Calculated properties

| crystal | symmetry | theory | remark | result |
|---|---|---|---|---|
| rhombohedral intermetallic BaRhZnGa | R3m, rhombohedral | DFT-r2SCAN | - | V/N 23.9 Å^3/atom |
| monoclinic strontium bismuth antimonide SrBiSb | P2$_1$/m, monoclinic | r2SCAN+rVV10 | - | interband ε$_2$ at 0.5 eV 29; interband ε$_2$ at 0.75 eV 36; interband ε$_2$ at 1 eV 32; interband ε$_2$ at 1.25 eV 32; interband ε$_2$ at 1.5 eV 29; interband ε$_2$ at 2 eV 19 |
| LaPtAg | Cmcm | DFT-r2SCAN | - | per-atom electron population of the occupied La(5d) states 2.2; lanthanum 5d band centre (filled states only, Fermi level at zero) -2.83 eV; per-atom electron population of the occupied La(4f) states 0.2; lanthanum 4f band centre (filled states only, Fermi level at zero) -2.57 eV; per-atom electron population of the occupied Pt(5d) states 9.0; platinum 5d band centre (filled states only, Fermi level at zero) -3.32 eV |
| rhombohedral potassium protactinium sulfide KPaS$_2$ | R$\bar{3}$m, rhombohedral | r2SCAN+rVV10 | - | real part of the relative permittivity at 633 nm 1.5; ε$_2$ at 633 nm 5.7 |
| orthorhombic intermetallic CoNiIr$_4$ | Cmc2$_1$, orthorhombic | DFT-r2SCAN | - | d$_{NN}$(Co–Ir) 2.61 Å; d$_{NN}$(Ir–Ir) 2.61 Å; d$_{NN}$(Ni–Ir) 2.62 Å |
| monoclinic LaMoO$_4$Br | Pc, monoclinic | DFT-r2SCAN | - | electron effective mass along c 2.0 m0; b-axis electron effective mass 4.5 m0 |
| tetragonal intermetallic KGa$_3$ | I$\bar{4}$m2, tetragonal | DFT-r2SCAN | - | per-atom electron population of the occupied K(3p) states 6.0; occupied K 3p band center relative to the valence band maximum -15.62 eV; per-atom electron population of the occupied Ga(4s) states 1.1; occupied Ga 4s band center relative to the valence band maximum -6.43 eV; per-atom electron population of the occupied Ga(4p) states 2.2; occupied Ga 4p band center relative to the valence band maximum -3.19 eV |
| Tb2Au2Sn | P4/mbm | DFT-r2SCAN | - | density of electronic states at ε$_F$ 0.39 per eV per atom |
| orthorhombic intermetallic Er$_5$Pd$_2$In$_4$ | Pbam, orthorhombic | DFT-r2SCAN | - | stiffness matrix element C$_{11}$ 122 GPa; stiffness matrix element C$_{12}$ 48.0 GPa; stiffness matrix element C$_{13}$ 58.5 GPa; stiffness matrix element C$_{22}$ 140 GPa; stiffness matrix element C$_{23}$ 57.5 GPa; stiffness matrix element C$_{33}$ 99.4 GPa |
| tetragonal intermetallic CrMnRh$_6$ | P4/mmm, tetragonal | DFT-r2SCAN | - | G 128 GPa; Young's modulus 324 GPa; Poisson's ratio σ 0.26; volumetric mass density 11 g/cm³; incompressibility K 228 GPa; universal anisotropy index (5G_V/G$_R$ + K$_V$/K$_R$ − 6) 0.58 |
| trigonal lead manganese osmium oxide PbMnOsO$_6$ | P$\bar{3}$1c, trigonal | DFT-HSE06 | - | maximum absolute local magnetic moment on Mn (atomic-sphere integration) 2.61 Bohr magnetons; maximum absolute local magnetic moment on Os (atomic-sphere integration) 0.87 Bohr magnetons; maximum absolute local magnetic moment on O (atomic-sphere integration) 0.12 Bohr magnetons |
| monoclinic sodium tin tantalum selenide Na$_3$Sn$_2$TaSe$_6$ | C2/m, monoclinic | r2SCAN+rVV10 | - | electric field gradient (EFG) V$_{zz}$ at tin nuclei 1.27 ×10²¹ V/m²; (V$_{xx}$ − V$_{yy}$)/V$_{zz}$ at the Sn site 0.30; electric field gradient (EFG) V$_{zz}$ at tantalum nuclei 3.06 ×10²¹ V/m²; (V$_{xx}$ − V$_{yy}$)/V$_{zz}$ at the Ta site 0.97; absolute value of the nuclear quadrupole coupling constant of tantalum 235 MHz; position of the highest-frequency peak in the tantalum NQR spectrum 45.2 MHz |
| trigonal Cs$_3$Cm(PO$_4$)$_2$ | P$\bar{3}$m1, trigonal | r2SCAN shifted to the HSE06 gap | - | photon energy at which the direct absorption coefficient reaches 1 μm⁻¹ 6.81 eV; calculated absorption threshold measured from the band-gap energy 0.68 eV; photon energy at which the direct absorption coefficient reaches 10 μm⁻¹ 7.78 eV; α$_{direct}$ at λ = 589 nm 0.00 per μm; ideal solar cell efficiency for a 0.5 μm thick absorber with direct absorption only 0.0 % |
| orthorhombic intermetallic LuRhAl | Pnma, orthorhombic | DFT-r2SCAN | - | free-carrier plasma energy without interband screening 3.85 eV; lowest of the three principal unscreened plasma energies 2.22 eV; Q$_{LSP}$ (−ε′/ε″) at 633 nm 0.14; α$_s$ (opaque sample) 40 %; T$_{lum}$ (film thickness 10 nm) 26 %; interband ε$_2$ averaged over 800–2500 nm 39 |
| monoclinic Sb$_2$Se | C2/m, monoclinic | r2SCAN+rVV10 | - | density of states at the Fermi level with spin-orbit coupling 0.32 per eV per atom |
| orthorhombic ordered YIn$_{2.5}$Ga$_{0.5}$ | Pbam, orthorhombic | DFT-r2SCAN | - | bare plasma frequency ω$_{pl}$ 5.59 eV; v$_F$,rms 7.94 ×10⁵ m/s; ρλ 13.5 ×10⁻¹⁶ Ω m²; smallest principal plasma frequency 5.46 eV; Drude plasma energy (maximum over directions) 5.82 eV; product of resistivity and electron mean free path along the most favourable axis 12.2 ×10⁻¹⁶ Ω m² |
| Cu2CdSnTe3S | Cm | r2SCAN+rVV10 | - | b-axis electron effective mass 0.19 m0; effective electron mass at 25° to the c direction 0.19 m0; m$_n$* at 25° to the bc-plane normal 0.24 m0 |
| orthorhombic scandium hafnium palladium silicide ScHf$_2$Pd$_4$Si$_4$ | Immm, orthorhombic | DFT-r2SCAN | - | stiffness matrix element C$_{44}$ 82.9 GPa; stiffness matrix element C$_{55}$ 83.8 GPa; stiffness matrix element C$_{66}$ 96.9 GPa |
| tetragonal barium magnesium palladium germanide Ba$_2$MgPd$_4$Ge$_3$ | P$\bar{4}$m2, tetragonal | DFT-r2SCAN | - | per-atom electron population of the occupied Ge(4p) states 3.2; germanium 4p band centre (filled states only, Fermi level at zero) -2.74 eV |
| tetragonal europium manganese rhodium germanide EuMnRhGe$_2$ | I$\bar{4}$m2, tetragonal | DFT-r2SCAN | - | ρλ along the worst axis 34.6 ×10⁻¹⁶ Ω m² |
| Ba2PdAu | P21/m | DFT-r2SCAN | - | d$_{NN}$(Pd–Au) 2.96 Å; d$_{NN}$(Ba–Pd) 3.34 Å |
| monoclinic thallium cerium yttrium sulfide Tl$_3$Ce$_2$YS$_6$ | C2/m, monoclinic | r2SCAN+rVV10 | - | density-of-states mass of conduction electrons 6.7 m0; N$_c$ at 300 K 4.3e+20 cm⁻³; separation between the lowest conduction band and the next one of the same spin 0.00 eV; energy separation to the opposite-spin conduction band minimum 0.28 eV; m$_h$* (DOS) 13 m0; N$_V$ (300 K) 1.2e+21 cm⁻³ |
| monoclinic CsAtBr$_4$ | C2/c, monoclinic | DFT-HSE06 | - | calculated band-gap energy 2.87 eV |
| monoclinic potassium cadmium zinc bromide KCdZnBr$_5$ | C2/c, monoclinic | r2SCAN+rVV10 | - | average electron effective mass 0.39 m0 |
| monoclinic Sr$_2$GeAs$_2$ | P2$_1$/c, monoclinic | r2SCAN+rVV10 | - | calculated minimum direct band gap 1.04 eV |
| rhombohedral platinum bismuth sulfide PtBi$_2$S | R$\bar{3}$m, rhombohedral | DFT-r2SCAN | - | density of states at the Fermi level with spin-orbit coupling 0.43 per eV per atom |
| tetragonal Eu$_4$Sb$_2$O | I4/mmm, tetragonal | r2SCAN+rVV10 | - | G 32.3 GPa; Young's modulus 80.1 GPa; Poisson's ratio σ 0.24; volumetric mass density 7.35 g/cm³; incompressibility K 51.2 GPa; universal anisotropy index (5G_V/G$_R$ + K$_V$/K$_R$ − 6) 0.28 |
| CuRuF7 | Imma | DFT-r2SCAN | - | stiffness matrix element C$_{44}$ 12.6 GPa; stiffness matrix element C$_{55}$ 14.9 GPa; stiffness matrix element C$_{66}$ 13.5 GPa |
| cubic erbium gold antimonide Er$_3$Au$_3$Sb$_4$ | I$\bar{4}$3d, cubic | DFT-HSE06 | 4f levels left out | calculated band-gap energy 0.97 eV |
| LiTlNiF6 | P42nm | r2SCAN+U | - | energy above the convex hull 27 meV/atom; volumetric mass density 5.75 g/cm³; formation energy per atom including spin-orbit coupling -2.356 eV per atom |
| hexagonal titanium chromium boride TiCrB$_4$ | P6/mmm, hexagonal | DFT-r2SCAN | - | density of electronic states at ε$_F$ 0.29 per eV per atom |
| Sc2Co3Ir | R-3m | DFT-r2SCAN | - | log-log slope of magnetic moment versus volume 0.94; incompressibility K 159 GPa |